[HSE06] Al₃Li₂Cs₂Cl₁₃ in P1: computed least direct gap = 6.49 eV
[PBE] Fe2ScO4 in Imma: formation energy = -2.0 eV/atom
[HSEsol] Be₃P₂ in I4₁/acd: formation energy = -0.3 eV/atom
[r2SCAN] AlTiRh₂ in P4/mmm: density = 8.27 g/cm³, energy above competing phases = 82 meV/atom, cohesive energy = 5.78 eV/atom, states at Fermi level = 0.64 per eV per atom